r2SCAN run on RuIr3 [P-6m2], Pd substituting for Ir (next to 12 Ir), 1 in 27 finished: lattice parameter a = 2.725 Å, lattice parameter c = 8.753 Å, average bond length at the dopant site (12 nearest neighbors) = 2.748 Å, relative change in volume per atom = 0.118 %
HSE06 run on Mn2CuCrO4F4 [Immm, no. 71] (remark: doubtful: it includes the strain energy of another functional's geometry) finished: mixing energy relative to CuMnO2F2 and CrMnO2F2 in the Cmmm structure = 16.20 meV per atom
PBEsol+U run on Cm3CdO4 [R-3m] finished: largest atomic spin magnetic moment = 6.533 μ_B
HSE06 run on GaCrMgS4 [Imma, no. 74] finished: computed maximum gap around the Fermi energy = 1.944 eV, computed energy of the lowest unoccupied state relative to the highest occupied state = 1.944 eV, largest atomic spin magnetic moment = 2.973 μ_B